Simulation summary

At the ωB97M-V//r2SCAN+rVV10 with a CCSD(T) cluster correction level, the etch step (*O)2SiF2 + HF(g) → (*O)SiF3 + *OH (HF breaking the Si-O back bond, with a neighbouring group of the surface as the proton's relay) on a-SiO₂ surface, OH coverage 4.1 nm⁻² (bonded neighbors of one Si in the initial state: F (1.58 Å), F (1.58 Å), O (1.59 Å), O (1.61 Å), lateral cell area 1.45 nm²) (remark: r2SCAN+rVV10 missed its lab check on barriers; one patch of a glass that a learned potential made; one site of one small amorphous model; the surface is metastable, as it has a lower form) shows an activation barrier (from the adsorbed state) of 2.65 eV and a transition-state energy (relative to the separated reactants) of 2.10 eV.
At the HSE06-D3(BJ)//r2SCAN+rVV10 with a CCSD(T) cluster correction level, the reaction AsH3(g) + H* → AsH2* + H2(g) (exchange with a surface group; the two bonds swap partners) at a surface Si atom on (111)-oriented Si surface capped with H atoms (1.15 nm² supercell) (remark: not checked against measurements) shows an activation barrier (from the adsorbed state) of 2.29 eV, a transition-state energy (relative to the separated reactants) of 2.10 eV, a reverse barrier (from the adsorbed products) of 2.61 eV and an overall barrier (largest rise from any state to a later one, desorption included) of 2.29 eV.